{"compound": "Mn4NCl5", "space_group": "C222, No. 21", "method": "r²SCAN+U+rVV10", "density [g/cm³]": 3.05, "energy above competing phases [meV/atom]": 105}
{"compound": "ScRbSiO4", "space_group": "P6_3, No. 173", "method": "r2SCAN", "density [g/cm³]": 3.04, "energy above competing phases [meV/atom]": 33, "cohesive energy [eV/atom]": 6.07}
{"compound": "WRuP", "space_group": "Pnma", "method": "PBE", "density [g/cm³]": 12.79, "energy above competing phases [meV/atom]": 21, "cohesive energy [eV/atom]": 6.57, "states at Fermi level [per eV per atom]": 0.76}
{"compound": "fluorite-type YbF2", "expt.": "density 7.985 g/cm³ (293 K)", "method": "PBE", "density [g/cm³]": 7.79, "energy above competing phases [meV/atom]": -462, "cohesive energy [eV/atom]": 5.00, "states at Fermi level [per eV per atom]": 0.65}
{"compound": "ZrCl4", "space_group": "P2/c", "expt.": "density 2.8 g/cm³ (specific gravity), cohesive energy 4.28 eV per atom (heats of formation)", "method": "r²SCAN+rVV10", "density [g/cm³]": 2.85, "cohesive energy [eV/atom]": 4.41}
{"compound": "Ruddlesden–Popper Zr2Sr3O7", "space_group": "Cmc2_1, No. 36", "method": "r2SCAN", "density [g/cm³]": 5.21, "cohesive energy [eV/atom]": 6.54}
{"compound": "strontium bismuth telluride (Sr2Bi2Te5)", "space_group": "P-3m1, No. 164", "method": "r²SCAN+rVV10", "density [g/cm³]": 6.32, "energy above competing phases [meV/atom]": 36, "cohesive energy [eV/atom]": 3.41}
{"compound": "cesium titanium fluoride (CsTiF4)", "space_group": "P4/nmm, No. 129", "method": "r2SCAN", "density [g/cm³]": 4.14, "energy above competing phases [meV/atom]": -34, "cohesive energy [eV/atom]": 5.01}